First-principles data

Crystal & Case & Functional & Remark & log10 uptake rate on Mo(110) minus log10 uptake rate on Si$_{3}$N$_{4}$ at 250 °C \\
\hline
uncovered Mo(110) vs. NH$_{2}$/NH-terminated amorphous Si$_{3}$N$_{4}$ (4.3 and 4.3 per nm² respectively) & initial uptake of MoO2Cl2 after the inhibitor butanoic acid (100 Pa; a layer with a one-molecule gap in each cell wherever it stays), precursor partial pressure 10 Pa & transition-state theory on r2SCAN+rVV10 (no better than guessing on published processes) & this method missed its lab check on sticking probabilities; first steps on ideal surfaces, not a film's selectivity; one patch of a glass that a learned potential made; the slab has a lower form; this approach missed its lab check on selectivity & 9.7 \\